Computed values

Q: What does ωB97X-D3(BJ) give for the gas-phase ligand exchange CuI + BCl3 → CuCl + BCl2I?
A: The reaction entropy at 298 K and 1 bar is 10.9 J/(mol K) and the zero-point contribution to the reaction enthalpy is -1.6 kJ/mol.

Task: estimate the ωB97X-D3(BJ) result for the gas-phase abstraction Al(C2H5)3 + CF3 → Al(CH3CH)(C2H5)2 + CHF3.
Answer: reaction entropy at 298 K and 1 bar 5.0 J/(mol K) and zero-point contribution to the reaction enthalpy 1.8 kJ/mol

Task: estimate the ωB97X-D3(BJ) result for the gas-phase ligand exchange Ir(Me-amd)(CO)2 + Al(CH3)3 → Ir(CH3)(CO)2 + Al(Me-amd)(CH3)2 (Me-amd: N,N'-dimethylacetamidinate).
Answer: reaction entropy at 298 K and 1 bar 4.7 J/(mol K) and zero-point contribution to the reaction enthalpy 0.3 kJ/mol

Q: What does ωB97X-D3(BJ) give for the gas-phase reaction Hf(MeCp)2(CH3)2 + Si(NH2)4 → Hf(MeCp)(CH3)2(NH2) + Si(NH2)3(cyclo[C(CH3)CHCHCHCH]) (second reactant: a molecular model of an amino group; surface modeled: silicon nitride)?
A: The reaction entropy at 298 K and 1 bar is 70.9 J/(mol K) and the zero-point contribution to the reaction enthalpy is -15.1 kJ/mol.